Calculated properties

With r2SCAN, we obtain for the (10-11) surface of TaN [P-62m] (ending in N over Ta) an outer atoms move out from slab middle (N) of -0.11 Å.